Computed values

Crystal  Symmetry  Case  Functional  Remark  Result
4H-SiC  -  defect pair of a C self-interstitial and C-site S, at a hexagonal (h) C lattice site, total spin moment 0 μB in the +2 charge state and 1 μB in the +1 charge state  HSE06 + one-dimensional multiphonon theory  it has rearranged away from the named sites; the pair isn't bound at some charges; the carrier changes its orbital on the way; such values missed their lab check badly, and real capture can be far faster  hole capture cross-section σp at 300 K via direct multiphonon emission, defect charge q = +1 before capture 7.6e-20 cm²; hole capture cross-section σp at 150 K via direct multiphonon emission, defect charge q = +1 before capture 1.1e-20 cm²; hole capture cross-section σp at 450 K via direct multiphonon emission, defect charge q = +1 before capture 2.1e-19 cm²; Cp (300 K, direct multiphonon capture, defect charge q = +1 before capture) 6.9e-13 cm³/s; local Arrhenius activation energy of the cross-section for capturing a hole at charge +1, near 300 K 0.07 eV
Si  -  defect pair of a Si self-interstitial and Bi at a substitutional site, μ_tot(q = +2) = 1 μB, μ_tot(q = +1) = 0 μB, q = +2 in a metastable atomic configuration  HSE06 + one-dimensional multiphonon theory  one charge is never the lowest (negative U); the pair isn't bound at some charges; one vibration describes it poorly; such values missed their lab check badly, and real capture can be far faster  hole capture cross-section σp at 300 K via direct multiphonon emission, defect charge q = +1 before capture 6.7e-17 cm²; hole capture cross-section σp at 150 K via direct multiphonon emission, defect charge q = +1 before capture 6.1e-18 cm²; hole capture cross-section σp at 450 K via direct multiphonon emission, defect charge q = +1 before capture 1.5e-16 cm²; Cp (300 K, direct multiphonon capture, defect charge q = +1 before capture) 1e-09 cm³/s; local Arrhenius activation energy of the cross-section for capturing a hole at charge +1, near 300 K 0.06 eV
ZnGaInO4  P2/m, no. 10  defect pair of O-site N and Zn-site Li, cations ordered, O site, first shell of 2 Ga + 2 Zn with mean distance 2.03 Å, m_tot = 2 μB at q = +2 and 1 μB at q = +1, metastable (not lowest-energy) state at q = +2  HSE06 + one-dimensional multiphonon theory  one charge is never the lowest (negative U); depends on where the coupling is taken; such values missed their lab check badly, and real capture can be far faster  electron-capture cross section of the +2 charge state at 300 K, direct multiphonon process 1.2e-14 cm²; electron-capture cross section of the +2 charge state at 150 K, direct multiphonon process 1.1e-14 cm²; electron-capture cross section of the +2 charge state at 450 K, direct multiphonon process 1.2e-14 cm²; direct multiphonon electron capture coefficient at 300 K for the defect in charge state +2 2.7e-07 cm³/s; thermal activation energy of σn near 300 K, electron capture at q = +2 0.00 eV
β-Si3N4  -  defect pair of a missing N atom and N-site C, first N site 3-coordinate by Si, mean 1.73 Å, second N site 3-coordinate by Si, mean 1.74 Å, spin-only moments 0 μB (charge 0) and 1 μB (charge -1)  HISS + one-dimensional multiphonon theory with HSE06 coupling  one vibration describes it poorly; from an extrapolated curve; such values missed their lab check badly, and real capture can be far faster  electron-capture cross section of the 0 charge state at 300 K, direct multiphonon process 2.2e-16 cm²
baddeleyite-type HfO2  -  defect pair of a missing O atom and O-site S, first O site 3-coordinate by Hf, mean 2.08 Å, second O site 3-coordinate by Hf, mean 2.08 Å, spin-only moments 1 μB (charge -1) and 0 μB (charge -2)  DD-r²SCAN + one-dimensional multiphonon theory with HSE06 coupling  it has rearranged away from the named sites; one charge is never the lowest (negative U); such values missed their lab check badly, and real capture can be far faster  electron-capture cross section of the -1 charge state at 300 K, direct multiphonon process 1.6e-17 cm²
ZrHfO4  Pc, no. 7  Hf-site Si, total magnetic moment 1 μB for q = +1 and 0 μB for q = 0  r²SCAN + one-dimensional multiphonon theory with HSE06 coupling  it has rearranged away from the named sites; the host also self-traps holes; from an extrapolated curve; such values missed their lab check badly, and real capture can be far faster  hole capture cross-section σp at 300 K via direct multiphonon emission, defect charge q = 0 before capture 1.3e-16 cm²
β-Ga2O3  -  defect pair of a missing Ga atom and Ga-site Zr, first Ga site 4-coordinate by O, mean 1.84 Å, second Ga site 4-coordinate by O, mean 1.84 Å, spin-only moments 2 μB (charge +2) and 1 μB (charge +1)  r²SCAN + one-dimensional multiphonon theory with HSE06 coupling  the same atoms are lower as another defect; one charge is never the lowest (negative U); the spin is unsure; the pair isn't bound at some charges; one vibration describes it poorly; the host also self-traps holes; from an extrapolated curve; other routes probably dominate; the repulsion is overstated; such values missed their lab check badly, and real capture can be far faster  hole capture cross-section σp at 300 K via direct multiphonon emission, defect charge q = +1 before capture 6.4e-24 cm²
A-type La2O3  -  La-site Sn, μ_tot(q = -1) = 0 μB, μ_tot(q = -2) = 1 μB, q = -1 in a metastable atomic configuration  HISS + one-dimensional multiphonon theory with HSE06 coupling  one charge is never the lowest (negative U); one vibration describes it poorly; from an extrapolated curve; such values missed their lab check badly, and real capture can be far faster  electron-capture cross section of the -1 charge state at 300 K, direct multiphonon process 6.8e-22 cm²
zinc-blende GaAs  F-43m  Se on As's site next to a vacancy of As, net spin 1 μB at charge -1 and 0 μB at charge -2, in a metastable form at charge -1  r²SCAN + one-dimensional multiphonon theory with HSE06 coupling  one charge is never the lowest (negative U); the same atoms are lower as another defect; it has rearranged away from the named sites; from an extrapolated curve; other routes probably dominate; such values missed their lab check badly, and real capture can be far faster  hole capture cross-section σp at 300 K via direct multiphonon emission, defect charge q = -2 before capture 9e-19 cm²
GaN  -  defect pair of a missing Ga atom and Ga-site Fe, total magnetic moment 2 μB for q = 0 and 3 μB for q = -1  DD-r²SCAN + one-dimensional multiphonon theory with HSE06 coupling  the spin is unsure; may be a broken-symmetry spin state; the carrier changes its orbital on the way; from an extrapolated curve; other routes probably dominate; such values missed their lab check badly, and real capture can be far faster  electron-capture cross section of the 0 charge state at 300 K, direct multiphonon process 1.4e-24 cm²
anatase TiO2  I41/amd  vanadium (V, which isn't a vacancy) on Ti's site, net spin 1 μB at charge 0 and 2 μB at charge -1  DD-r²SCAN + one-dimensional multiphonon theory with HSE06 coupling  such values missed their lab check badly, and real capture can be far faster  electron-capture cross section of the 0 charge state at 300 K, direct multiphonon process 4e-14 cm²
BN  F-43m, no. 216  B-site Ni, total magnetic moment 2 μB for q = +1 and 3 μB for q = 0  r²SCAN + one-dimensional multiphonon theory with HSE06 coupling  such values missed their lab check badly, and real capture can be far faster  hole capture cross-section σp at 300 K via direct multiphonon emission, defect charge q = 0 before capture 8e-15 cm²